| Formula | Symmetry | Case | Method | Remark | Energy of substitution [eV] |
|---|---|---|---|---|---|
| Zr4AuAs | P4/mcc | Nb substituting for Zr, 1 in 16 | GGA-PBEsol | - | 0.7 |
| Ga₃Al₃PSb₅ | Pmm2, orthorhombic | point defect Sn_Sb (site 4 of 5), 1 in 10 | mBEEF | doubtful: it includes the strain energy of another functional's geometry | 1.1 |
| GaAl₇As₄Sb₄ | R3m, rhombohedral | point defect S_Sb (site 2 of 4), 1 in 12 | GGA-PBEsol | - | -0.2 |
| CuGePSe | R3m, rhombohedral | point defect Sb_Se, 1 in 13 | GGA-PBEsol | - | 1.4 |
| Sr₃HfGe₂O₉ | P-3m1, trigonal | point defect S_O (next to 1 Ge and 1 Hf), 1 in 27 | r²SCAN+D3(BJ) | - | 4.5 |
| 3R-silver aluminium oxide | - | point defect Br_O, 1 in 14 | r²SCAN+rVV10 | - | 5.3 |
| SnGe9Si2 | P-4m2 | Sb substituting for Sn, 1 in 4 | PET-OMAD-S (machine-learned potential) | - | 0.4 |
| Sc₄SiAsS₂ | P2/m, monoclinic | point defect Zn_Si, 1 in 4 | MACE-MPA-0 (machine-learned potential) | - | 1.1 |
| V₂Ir₉Zn | P4/mmm, tetragonal | point defect Cr_V, 1 in 8 | r²SCAN | - | 1.5 |
| Gd₃YO₆ | R-3, rhombohedral | point defect Al_Y (site 2 of 2), 1 in 4 | MACE-MPA-0+D3(BJ) (machine-learned potential) | - | 2.3 |
| calcium metagermanate wollastonite | - | point defect Pt_Ge (site 2 of 3), 1 in 6 | GGA-PBEsol | - | 6.0 |
| Ca₃GeS₄ | Pmm2, orthorhombic | point defect Te_S (next to 2 Ca and 4 Ge), 1 in 16 | r²SCAN | - | 0.9 |
| PdAl₃ | Pnma, orthorhombic | point defect Ga_Al (9-fold site), 1 in 24 | r²SCAN | - | 0.2 |
| L21 Co₂FeSi | - | point defect Rh_Si, 1 in 8 | r²SCAN | - | 2.0 |
| Sr₉CaSi₆ | C2/m, monoclinic | point defect Sc_Sr (4-fold site), 1 in 18 | r²SCAN+SOC | - | 0.1 |
| ZrSnS₂Te₂ | P3m1, trigonal | point defect In_Sn (next to 6 S), 1 in 8 | r²SCAN+D3(BJ) | - | -0.6 |